Computed values

| crystal | symmetry | system | theory | remark | result |
|---|---|---|---|---|---|
| Mn₁₃Fe₃ | Amm2 | Zn dopant on a Fe site (ZnFe) (next to 2 Fe and 10 Mn), 1 out of 6 | DFT-r2SCAN | doubtful: two programs disagree under PBEsol | substitution energy 3.4 eV |
| NbCo₂Al₃ | P4/mmm | Cd dopant on an Al site (CdAl) (8-fold site), 1 out of 12 | DFT (LDA) | - | density of states N(E) averaged over approximately EF ± 0.4 eV 0.541 states/eV per atom |